DFT results

formula	space group	case	theory	remark	result
CrRu₆Al₅ (0 0 1) surface	Cmmm	outermost layer 3 Ru, subsurface CrAl₂	r2SCAN	-	work function φ 4.02 eV
Hf₂N₂S	Immm	substitutional silicon on the nitrogen site (Si_N)	r2SCAN with HSE06 band edges	further charges may be stable	zero-phonon line (ZPL) for electron capture at q = 0 1.62 eV; reorganization energy for electron capture by the q = 0 defect 0.51 eV; avg. phonon energy (e⁻ capture at q = 0) 45 meV; lower-bound estimate of the Huang–Rhys parameter S for electron trapping in charge state 0 11.2; classical NMP barrier (e⁻ capture, initial charge state 0) 0.61 eV; emission peak energy for radiative electron capture in charge state 0 1.11 eV
Ag2PSe3	P212121	Se vacancy, site 4a at 0.24 0.2 0.79	HSE06	-	E(0/-2) - E_VBM 1.39 eV; E_CBM - E(0/-2) 0.48 eV
La2Si2O7	P1	interstitial H, in the growth that favours it most	r2SCAN with HSE06 band edges	-	defect formation energy at mid-gap 1.00 eV
YPtP (101̄1) surface	P6̄m2	outermost layer Pt, subsurface Y	r2SCAN	-	work function φ 3.77 eV
Cs₃PuO₄(OH)₂·3H₂O (1 1 1) surface	C2/c	outermost layer H (out of OH), subsurface O (out of OH), H (out of OH), CsH, H, O (out of OH) and H	r2SCAN	-	sphere-integrated magnetisation of the outermost plutonium atoms 0.95 μ_B
lead zirconium oxide (PbZrO₃)	I4/mcm	(1 1 0) surface plane, outermost layer O, subsurface Zr₂O₂ and, on the other side, outermost layer Pb₂O₂, subsurface O	r2SCAN	-	azimuthally averaged mean surface stress (tensile > 0) 0.6 N/m
CaV₄O₉	P4/n	neutral oxygen vacancy (Vac_O), 8g site at (0.0, 0.32, 0.56), under O-rich conditions	r2SCAN+U	-	change in total magnetization 2 μ_B